| Crystal | Symmetry | expt. | Method | Result |
|---|---|---|---|---|
| Cd3BeTe4 | P-4m2 | - | r²SCAN | D_calc 5.59 g/cm^3; E_hull (compound itself excluded from the hull) 48 meV atom⁻¹; atomisation energy per atom 2.51 eV/atom |
| Li4TeCl2 | Fddd | - | r²SCAN+D4 | D_calc 2.66 g/cm^3; E_hull (compound itself excluded from the hull) 77 meV atom⁻¹ |
| rhombohedral PbMg(CO3)2 | R32 | - | r²SCAN | D_calc 4.99 g/cm^3; E_hull (compound itself excluded from the hull) 26 meV atom⁻¹; atomisation energy per atom 5.51 eV/atom |
| alpha-manganese monoarsenide | - | density = 6.18 g/cm³ | GGA-PBE | D_calc 6.76 g/cm^3; E_hull (compound itself excluded from the hull) 36 meV atom⁻¹; atomisation energy per atom 3.65 eV/atom; density of states at the Fermi energy 0.69 per eV per atom |
| trigonal Pr3Al4Si6 | P-3m1 | - | r²SCAN | D_calc 4.21 g/cm^3; E_hull (compound itself excluded from the hull) 19 meV atom⁻¹; density of states at the Fermi energy 0.29 per eV per atom |
| orthorhombic MgAlH5 | C2221 | - | r²SCAN | D_calc 1.50 g/cm^3; E_hull (compound itself excluded from the hull) 9 meV atom⁻¹; atomisation energy per atom 2.57 eV/atom |
| monoclinic Sr2(CN2)Cl2 | C2/m | - | r²SCAN | D_calc 3.20 g/cm^3; E_hull (compound itself excluded from the hull) -38 meV atom⁻¹; atomisation energy per atom 5.16 eV/atom |
| cristobalite-type boron arsenate | - | density = 3.64 g/cm³ (tetragonal, 298 K) | r²SCAN | D_calc 3.63 g/cm^3; E_hull (compound itself excluded from the hull) -60 meV atom⁻¹; atomisation energy per atom 5.23 eV/atom |